First-principles data

gas-phase abstraction Co(Me-amd)2 + H → Co(CH3NC(CH3)NCH2)(Me-amd) + H2, Me-amd: N,N'-dimethylacetamidinate
functional: ωB97X-D3(BJ)
remark: spin-contaminated
q_Co (Hirshfeld, product 1): 0.28 e

substitutional Pd on the Ta site in amorphous Ta₅₀C₂₅N₂₅, mean value over the sites sampled
functional: RPBE on r2SCAN geometries
remark: not checked against measurements; a learned potential made the glass; some hops differ from the host atom's; only 2 sites gave a value; sites were chosen for an easy hop of the host's atom
binding energy to a neighboring Ta vacancy (positive = attractive): -0.37 eV

pristine Cu(100), surface Cu atom (bonded to 8 Cu, and to O of the adsorbate; level with the adsorbate-free surface's top heavy atom; one of 4 alike) beside intact adsorbed Mo(CO)6, 0.99 nm⁻² coverage
functional: r2SCAN ΔSCF on r2SCAN+rVV10 geometries
remark: its lab check passed, but had no case like this; at best metastable, as a reacted form is lower
Cu 2p3/2 core-level binding energy relative to E_F (calibrated against one experimental peak): 932.49 eV
copper 2p3/2 core-electron binding energy shift (ΔCEBE) from the same level in the substrate: -0.32 eV
initial-state contribution to the Cu 2p3/2 core-level shift relative to the substrate peak: -0.54 eV
final-state contribution to the Cu 2p3/2 core-level shift relative to the substrate peak: 0.22 eV

polar o-HfO₂ with 6.25% of the cations replaced by Gd and 1.56% of the O sites left vacant as compensation, uniform cation-plane-crossing switching path through Pbcm (oxygen crosses), (001) film, ε_biax = +2%, one quasirandom Hf₃₀Gd₂O₆₃ cell
functional: LDA
remark: not checked against measurements
polarisation switching barrier: 155.0 meV per formula unit
ΔE(reversed − initial), same dopant site occupancy: 4.0 meV per formula unit
switched charge density along c divided by two (P_s): 67.6 μC cm⁻²

diffusion of the pair of substitutional S and a vacancy on Co sites along the Σ5 (310)[001] symmetric tilt grain boundary in fluorite CoSi2
functional: RPBE
remark: not checked against measurements; the defect's lowest form includes an antisite, and might come apart
segregation energy relative to the same defect in bulk CoSi₂ (negative = favourable): -2.56 eV

reaction Ru(cymene)(chd)* + O* → Ru(cyclo[C(C(CH3)2)CHCHC(CH3)CHCH])(chd)* + OH* on Ru(0001) precovered with 7.5 O per nm², 1.59 nm² cell, chd: 1,3-cyclohexadiene, cymene: p-cymene
functional: harmonic transition-state theory on r2SCAN+rVV10//rev-vdW-DF2
remark: the same calculation in rev-vdW-DF2 missed its lab check on clean surfaces' barriers; includes a transfer of charge that depends on the cell, and is probably overstated; may be too fast, as any rise to the separated fragments isn't counted
lg(k_f/s⁻¹) at 200 °C, site-normalised, unit coverages: 5.0
lg(k_f/s⁻¹) at 300 °C, site-normalised, unit coverages: 6.5
lg(k_f/s⁻¹) at 400 °C, site-normalised, unit coverages: 7.5

inverse spinel zinc orthostannate (P4₁22), Sc-for-Zn substitution (Sc_Zn), Wyckoff 4a site, 6-fold coordinated by O, mean neighbour distance 2.13 Å
functional: HSE06
remark: a further charge may be stable; this method missed its lab check
highest stable charge state: 1 e
lower limit of the stable charge states: 0.00 e

hydroxylated α-Al₂O₃(0001) slab carrying 15.3 bridging OH groups per square nanometer of surface, C atom (in a molecule with no bond to the surface; bonded to 2 H and 2 C) of intact adsorbed (2,4-dimethylpentadienyl)(ethylcyclopentadienyl)ruthenium, 0.73 nm⁻² coverage
functional: PBEsol ΔSCF on r2SCAN+rVV10 geometries
remark: not checked against measurements
core-level C 1s binding-energy shift (relative to C bonded to 2 H and 2 C in gaseous Ru(EtCp)(dmpd)): -0.80 eV

Y₂Si₂O₇ glass, reaction Si-O + NH3 → Si-NH2 + H-O of one molecule with one Si-O bond, at one 1.61 Å bond between the attacked Si (bonded to 4 O) and the leaving O (bonded to 1 Si and 2 Y, at 120° and 130° to the bond), selected for its low transition state
functional: rev-vdW-DF2 on r2SCAN+rVV10 geometries
remark: not checked against measurements; a learned potential made the glass; other bonds change too; the search is unsure in glasses with a metal
initial-state energy (molecule next to the bond) referenced to the free gas and the bare glass: -0.60 eV

ScAl7N8 (Cm), Cd on Sc's site, an ordered alloy
functional: DD-RSH-CAM
remark: this charge state isn't settled
minimum Cd–N interatomic distance in charge state -1: 2.15 Å
Δr(Cd) from the lattice site, q = -1: 0.07 Å

a-In–Ga–Zn–O with cation ratio In:Ga:Zn = 4:1:1, nearest metal to an H on metal at an O vacancy holding two H (charge +2)
functional: HSE06 on r2SCAN geometries
remark: such values missed their lab check, which had only other elements; a learned potential made the glass; some sites aren't minima in HSE06; some sites include a lasting rearrangement of the glass
absolute value of C_Q(¹¹⁵In), averaged over 6 In-occupied sites: 189 MHz
magnitude of the ¹¹⁵In NQCC C_Q, lowest of 6 In-occupied sites: 110 MHz
magnitude of the ¹¹⁵In NQCC C_Q, highest of 6 In-occupied sites: 299 MHz
site-to-site variation in the absolute ¹¹⁵In quadrupole coupling constant C_Q (1σ, 6 indium sites): 91 MHz
mean absolute value of C_Q(In-115) over the 3 sites bonded to 4 O plus 1 H: 264 MHz
mean absolute value of C_Q(In-115) over the 3 sites bonded to 5 O plus 1 H: 113 MHz

amorphous SiO2 with 4.1 F per nm², etch step (*O)3SiF + CH3F(g) → (*O)2SiF2 + *OCH3 (CH3F breaking the Si-O back bond), at the Si that starts bonded to F at 1.56, O at 1.61, O at 1.62 and O at 1.64 Å, whose 1.61 Å bond breaks, 1.45 nm² cell
functional: HSE06-D3(BJ)//r2SCAN+rVV10 with a ωB97M-V cluster correction
remark: not checked against measurements; one patch of a glass that a learned potential made; one site of one small amorphous model; other bonds change too; the surface is metastable, as it has a lower form
energy of the product state with respect to the non-interacting reactants: 0.68 eV

bilayer of GaSe-type GaInS2 (S-In-Ga-S from the bottom) on SnSe2 in AbC AccA stacking, bottom-up stacking notation, uppercase anions, strained into a commensurate 1×1 cell
functional: optB86b-vdW
remark: not checked against measurements; sensitive to the choice of valence shells
van der Waals gap (distance between facing atomic planes): 3.057 Å

W self-diffusion along the Σ3 (112)[1-10] symmetric tilt grain boundary in bcc W
functional: PBEsol
remark: the same calculation in r2SCAN missed its lab check
diffusion activation energy along [11̄0], including any defect formation: 4.69 eV
diffusion activation energy along [111̄], including any defect formation: 4.45 eV
activation energy difference relative to bulk diffusion, along the easiest direction: -0.69 eV

a-In–Ga–Zn–O with cation ratio In:Ga:Zn = 2:1:3, Zn atom (bonded to 4 O; to 5 O without the defect; 3.58 Å from the defect) at interstitial H (charge +1; as a hydroxyl; nearest metals Zn at 2.4 Å, Ga at 2.4 Å, In at 2.4 Å, Zn at 2.6 Å and In at 2.7 Å)
functional: LAK on r2SCAN geometries
remark: such values missed their lab check; a learned potential made the glass; includes a lasting rearrangement of the glass
C_Q (e²qQ/h) of ⁶⁷Zn: 26.1 MHz

Ga-Zn-O in the amorphous phase (Ga:Zn at. ratio 5:1), O atom (bonded to 3 Ga; 3.54 Å from the defect) at an O vacancy holding two H (charge 0; as two H on metals; the missing O was bonded to 3 Ga; nearest metals Ga at 1.7 Å, Ga at 1.9 Å, Ga at 2.3 Å, Ga at 3.3 Å and Ga at 3.4 Å)
functional: r2SCAN
remark: not checked against measurements; a learned potential made the glass; with the core hole its sign may differ
initial-state chemical shift of the O 1s binding energy from its mean in the defect-free film: -0.03 eV
initial-state O 1s core-level binding energy shift relative to the same atom in the defect-free structure: -0.05 eV

hexagonal Ti₂AlC (P6₃/mmc), F bound to the Al vacancy, nearest neighbors of F: 3 Ti
functional: r2SCAN+rVV10 on rescaled r2SCAN geometries
remark: not checked against measurements
ZPE-uncorrected E_bind(F_i–vacancy) with attraction taken as positive: 1.80 eV
vacancy trap binding energy for the fluorine interstitial (attraction positive, r2SCAN ZPVE included): 1.78 eV

Rh–CO bond cleavage in adsorbed Rh(CO), giving Rh* + CO*, on Rh(100)
functional: rev-vdW-DF2
remark: this method puts whole depositions too far uphill
ΔE of reaction with adsorbates at infinite separation: -0.11 eV

excess Pt atom in non-crystalline Ta₄₀W₃₅Si₂₅, largest interstitial voids as initial sites, relaxed, arithmetic mean over sites
functional: r2SCAN
remark: not checked against measurements; a learned potential made the glass; the glass settled further at some sites
E_sol vs. bulk Pt: -0.37 eV

a-In–Ga–Zn–O with cation ratio In:Ga:Zn = 2:1:2, O atom (bonded to 1 Ga and 2 Zn; 2.98 Å from the defect) at interstitial H (charge -1; as H on metal; nearest metals Ga at 1.7 Å, In at 1.8 Å, Zn at 3.0 Å, In at 3.0 Å and Zn at 3.1 Å)
functional: LAK on r2SCAN geometries
remark: such values missed their lab check; a learned potential made the glass; usually not the lowest form at this charge; includes a lasting rearrangement of the glass
¹⁷O quadrupole coupling C_Q (eQV_zz/h): 2.42 MHz

melt-quenched amorphous InGaZnO₄ (quench rate 270 K/ps), In atom (neighbours O at 2.06, 2.08, 2.12, 2.22, 2.41 and 2.44 Å; nearest metal Zn at 2.99 Å; 5.47 Å from the defect) at an O vacancy holding one H (charge 0; as H on metal; the missing O was bonded to 1 In, 1 Ga and 1 Zn; nearest metals Ga at 1.3 Å, Zn at 2.2 Å, In at 2.3 Å, In at 3.1 Å and Ga at 3.5 Å)
functional: HSE06 on r2SCAN geometries
remark: not checked against measurements; a learned potential made the glass; it may ionize in a larger cell; this method's Ga and In couplings were 30 to 70% too small in two measured radicals; the isotropic part lacks core polarization; this form is never the stable one in HSE06
¹¹⁵In isotropic hyperfine coupling constant: 53.7 MHz
smallest-magnitude eigenvalue of the In-115 hyperfine matrix: 53.1 MHz
principal ¹¹⁵In hyperfine coupling constant of intermediate magnitude: 53.3 MHz
¹¹⁵In hyperfine interaction along the principal axis of strongest coupling: 54.8 MHz

WBr₅ + SiHCl → W(SiHBrCl)Br₄ (insertion, gas phase)
functional: collision theory for hard spheres 5 Å across
remark: not checked against measurements; no saddle was found, and the real rate may be far lower; may be far slower at low pressure; a second search found a slower path, over a saddle
upper limit to log₁₀ k at 100 °C (high-pressure limit, k in cm³ molecule⁻¹ s⁻¹): -9.5
upper limit to log₁₀ k at 200 °C (high-pressure limit, k in cm³ molecule⁻¹ s⁻¹): -9.5
upper limit to log₁₀ k at 300 °C (high-pressure limit, k in cm³ molecule⁻¹ s⁻¹): -9.4
upper limit to log₁₀ k at 400 °C (high-pressure limit, k in cm³ molecule⁻¹ s⁻¹): -9.4

LaAlO₃ glass, one Kr atom
functional: r2SCAN on r2SCAN+rVV10 geometries
remark: not checked against measurements; a learned potential made the glass; in some cells a lower path may be missing, or the energy may include a settling of the glass, or what the saddle joins is unconfirmed, or the barrier is only a lower bound for its path, or counted from a lower form of the glass
activation energy for diffusion, from the most stable site to the top of the easiest path through the glass (median of 5 cells): 2.97 eV

defective SrZrO₃ in the perovskite structure with 1 Sr vacancy and 2 Zr-site Ta per 8 f.u., most stable configuration found, fully relaxed, P1 symmetry, pseudocubic a ≤ b ≤ c
functional: PBEsol
remark: the same calculation in PBEsol on the r2SCAN+rVV10 structure missed its lab check
ε_∞ along a: 4.72
ε^∞_bb: 4.71
clamped-ion dielectric constant in the c direction: 4.78

m-hafnia, Sr-for-Hf substitution (Sr_Hf), charge -1, spin 1/2, about C1 symmetry, nucleus: Sr with 7 O at 2.28 to 2.48 Å, part of the defect, 2.38 Å from the atom with the most spin
functional: PBEsol on HSE06 geometries
remark: this charge is never the stable one
nuclear quadrupole coupling constant of ⁸⁷Sr: 74.6 MHz
∫(ρ↑ − ρ↓) dV over the atom's Voronoi cell: 0.018 electrons

wurtzite aluminum nitride (P6₃mc), Ag-for-Al substitution (Ag_Al), charge +1, spin 3/2, about C3v symmetry, nucleus: N with 4 Al at 1.87 to 1.90 Å, 4.8 Å from the atom with the most spin, mean of 6 alike
functional: DD-PBE0 on HSE06 geometries
¹⁴N Fermi contact hyperfine constant: 0.75 MHz
¹⁴N anisotropic hyperfine constant b (A∥ = a + 2b): 0.65 MHz
¹⁴N quadrupole coupling constant e²qQ/h: -0.06 MHz
∫(ρ↑ − ρ↓) dV over the atom's Voronoi cell: 0.032 electrons

bixbyite indium(III) oxide, Hf–O complex (Hf_In–Oᵢ), charge 0, spin 1/2, on the In site with 6 O at a mean 2.19 Å, about C1 symmetry, nucleus: In with 6 O at 2.12 to 2.27 Å, 2.58 Å from the atom with the most spin
functional: HSE06
remark: this charge is never the stable one
∫(ρ↑ − ρ↓) dV over the atom's Voronoi cell: 0.002 electrons
atomic s spin population ρ_s (PAW sphere): -0.003 electrons
net p-electron spin within the atom's projector augmented-wave sphere: -0.001 electrons
atomic d spin population ρ_d (PAW sphere): 0.003 electrons

amorphous In-Zn oxide (In:Zn = 1:3), O atom (bonded to 2 In and 2 Zn; 3.81 Å from the defect) at an O vacancy with one H 2.1 Å away (charge -1; as H on metal; the missing O was bonded to 2 In and 2 Zn; the metals nearest to the vacant site are Zn at 1.7 Å, In at 2.0 Å, Zn at 2.3 Å, In at 2.6 Å and Zn at 2.6 Å)
functional: r2SCAN
remark: such values missed their lab check; a learned potential made the glass; it may ionize in a larger cell; metals trap two of the electrons, and in HSE06 such forms are almost never as stable as charge +1
¹⁷O quadrupole coupling C_Q (eQV_zz/h): 2.07 MHz
asymmetry parameter η of the electric field gradient tensor: 0.44

α-gallium nitride, B–Sn complex (B_Ga–Sn_Ga), q = +1
functional: r2SCAN
remark: such values missed their lab check, which had only other elements
initial-state Ga 2p core-level binding energy shift relative to the pristine crystal for an atom 2.7 Å from the defect center: 0.54 eV
Ga 2p binding-energy shift from the defect-free crystal in the initial-state approximation (average of 2 atoms 3.5 Å from the defect center): 0.37 eV
Ga 2p binding-energy shift from the defect-free crystal in the initial-state approximation (average of 4 atoms 4.1 Å from the defect center): 0.35 eV
initial-state Ga 2p core-level binding energy shift relative to the pristine crystal for an atom 4.6 Å from the defect center: 0.33 eV

periclase (magnesium oxide), B–Sc complex (B_Mg–Sc_Mg), charge +2, Cs symmetry, atom: the defect's B, with 3 O and 3 Mg as neighbours
functional: r2SCAN
highest local vibrational mode (LVM) frequency with only this atom allowed to move: 1011 cm-1
Einstein-oscillator wavenumber ν̃_E for one atom vibrating along its second-stiffest axis in an otherwise rigid lattice: 1004 cm-1
lowest vibrational wavenumber from the single-atom partial Hessian (all other atoms frozen): 654 cm-1

reaction Ir(cod)(Cp)* → Ir(Cp)* + cod* on Ir(211), cod: 1,5-cyclooctadiene
functional: RPBE//rev-vdW-DF2
remark: this method puts whole depositions too far uphill; an adsorbate's ring lies on the surface, and has nearly left its metal
ΔE of reaction with adsorbates at infinite separation: -1.78 eV

isolated slab with 8 metal-atom layers built from bulk P42/nmc ZrO₂ in the (112) orientation, Miller indices referred to a 3.6 × 3.6 × 5.2 Å cell, 1 HCl adsorbed per 37 Å² surface cell on each side
functional: one-shot HSE06 on r2SCAN+rVV10 orbitals and geometries
remark: not checked against measurements; the bare film is only metastable; it may have no barrier to the lower form; only metastable
adsorption energy per HCl relative to the bare film (negative if favorable): -2.428 eV